First-principles data

r2SCAN meta-GGA gives Be7C2N2 (space group P-4m2) a net moment of 0.0 μB/atom.
r2SCAN meta-GGA predicts that the (10-17) surface of Zr2VRe3 (space group R-3m) has a surface energy of 3.0 J/m2.
r2SCAN meta-GGA gives Pb3P4O13 (space group P1) an energy of formation of -2.2 eV/atom.
r²SCAN+U+rVV10 predicts that the (022̄1) face of LiNiF₆ (space group R3̄) has a surface energy of 0.4 J/m2.
r²SCAN+D4 gives the (0001) face of B₃C₂₆N₃ (space group R3m) (remark: may be polar) a surface energy of 0.2 J/m2.
r²SCAN, against HSE06's band edges predicts that a substitutional Ni impurity at the Cu site in CsKCu₂TeS (space group Pmmn) has a defect's donor level, below the conduction-band bottom of 2.08 eV, a defect's acceptor level, above the valence-band top of 1.82 eV, a defect's deepest level, from the nearer band edge of 0.65 eV, a peak energy of the acceptor's emission of 1.52 eV and a defect's classical barrier to capture of 1.94 eV.
HSE06 hybrid DFT gives Na₃Ge₅TaO₁₄ (space group P321) a calculated least direct gap of 4.70 eV and a calculated band gap with spin-orbit coupling of 4.49 eV.
r2SCAN meta-GGA predicts that BeAl₂SiO₆ (space group Pna2₁) has a density of 3.85 g/cm³ and a cohesive energy of 6.39 eV/atom.
r2SCAN meta-GGA predicts that the (022̄1) face of Ti₂MnCo₃ (space group R3̄m) has a surface energy of 2.5 J/m2.
r2SCAN meta-GGA gives Mg₅TeSe₃S (space group P1) an electronic permittivity by r2SCAN of 4.35.
DFT-LDA gives MoBeB (space group P6₃/mmc) an energy of formation of -0.4 eV/atom.
HSEsol predicts that CdZn15Ge15Sb32Po (space group P-4) has a calculated band gap of 0.2 eV.
r2SCAN meta-GGA predicts that Ga7RuSi8O28 (space group P1) has an energy of formation of -2.4 eV/atom.
r²SCAN+rVV10 gives Pb₂O₃ (space group R3c) a bulk modulus of 103 GPa.
r²SCAN+rVV10 gives Zr₆AuBi₂ (space group P6̄2m) (face: (0 0 1)) a mean surface energy of the equilibrium shape of 1.71 J/m², a share of the equilibrium shape on its main form of face of 40 %, a flatness of the equilibrium shape of 1, an elongation of the equilibrium shape of 1.02, a sphericity of the equilibrium shape of 0.97 and a formation energy of a 5 nm particle of -0.176 eV per atom.
r2SCAN meta-GGA predicts that Mn₃MoN₄ (space group P6₃/mmc) has a largest atomic moment of 3.59 μB, a magnetisation of 0.00 T, a size of the spin polarisation at Fermi level of 0.00 % and a lead of parallel spins over the best other order of -180 meV per magnetic atom.
r²SCAN+rVV10 predicts that Y₅N₄F₂ (space group P3̄m1) has an energy of formation of -2.6 eV/atom.
r²SCAN+U gives FeTi₄Sn₃O₁₆ (space group Cmmm) a bulk modulus of 210 GPa.
r2SCAN meta-GGA predicts that the (10-12) surface of CaBi2O6 (space group P-31m) has a surface energy of 0.9 J/m2.
r2SCAN meta-GGA gives KMn₂Fe₈GaAs₄ (space group P2/m) a largest atomic moment of 3.31 μB, a magnetisation of 1.33 T, a size of the spin polarisation at Fermi level of 35 % and a lead of parallel spins over the best other order of 14.9 meV per magnetic atom.
r2SCAN meta-GGA predicts that NaSbO3 (space group R-3c) has a bulk modulus of 162 GPa.
r2SCAN meta-GGA gives the (100) face of Li₇TlAg₃₂F₄₀ (space group P1) a surface energy of 0.5 J/m2.
r²SCAN+U gives TlPbY15Ni15O56 (space group R-3m) an energy of formation of -2.1 eV/atom.
vdW-DF-cx predicts that BaIrSi (space group P4/nmm) has an energy of formation of -0.7 eV/atom.
r²SCAN+rVV10 predicts that the (114̄) face of (COS)(CO₂)₇ (space group P2₁) has a surface energy of 0.1 J/m2.
r2SCAN meta-GGA gives La₃Ga₃Al₂HfO₁₄ (space group P321) a density of 5.93 g/cm³, an energy above competing phases of 24 meV/atom and a cohesive energy of 6.35 eV/atom.
r2SCAN meta-GGA predicts that interstitial He in KNbN2 (space group P41212) has a binding energy of one added He atom of -0.51 eV, a volume that one added He atom takes up of 1.4 Å³ and a change of the cell's net moment with one He atom added of 0.00 μB.
r²SCAN+rVV10 predicts that CaLu₂ZrTe₆ (space group C2/m) has an energy of a vacancy of Te in a face of 3.06 eV.
r²SCAN+rVV10 predicts that the (112) face of paratellurite (TeO₂) has a surface energy of 0.7 J/m2.
r²SCAN+rVV10 gives Sr₃Yb₂As₃ (space group P6₃/mcm) a density of 6.13 g/cm³, an energy above competing phases of 65 meV/atom and a cohesive energy of 3.69 eV/atom.
DFT (PBEsol) predicts that Zr2NbN3 (space group P-3m1) has a volume of 11 Å³/atom.
r2SCAN meta-GGA gives Hf₃Ti₃N₅ (space group C2/m) a net moment of 0.0 μB/atom.